Computed values

Within HSE06+D3(BJ), an O dangling bond (backed by one Hf) with added H near the interface of amorphous HfO2 on monolayer MoS2 (2.0 Å into the amorphous HfO2 from interface 1) (remark: one site in one model; shallow levels aren't counted; a lower structure may be missing) is found to have a stable charge state across the band gap of monolayer MoS₂ of 0.00 e. Within r2SCAN+rVV10, an O dangling bond (backed by one Si) with added H near the interface of amorphous SiO2 on monolayer MoS2 (0.8 Å into the a-SiO₂ from interface 2) (remark: one site in one model; shallow levels aren't counted; a lower structure may be missing) is found to have a stable charge state across the band gap of monolayer MoS₂ of 0.00 e.